Computed values

* EuGdSe₂ in R3̄m, No. 166: r2SCAN+rVV10 bare plasma frequency ω_pl 3.97 eV, square root of the mean-square Fermi velocity 6.17 ×10⁵ m/s, ρλ 20.0 ×10⁻¹⁶ Ω m², plasma frequency along the direction where it is lowest 3.34 eV, ħω_p (max) 4.26 eV, product of bulk resistivity and mean free path (ρ_0λ) along the optimal axis 17.8 ×10⁻¹⁶ Ω m²
* ZrBi₃ in Cmcm, No. 63: r2SCAN+rVV10 bare plasma frequency ω_pl 3.89 eV, square root of the mean-square Fermi velocity 5.96 ×10⁵ m/s, ρλ 21.5 ×10⁻¹⁶ Ω m², plasma frequency along the direction where it is lowest 3.14 eV, ħω_p (max) 4.82 eV, product of bulk resistivity and mean free path (ρ_0λ) along the optimal axis 15.3 ×10⁻¹⁶ Ω m²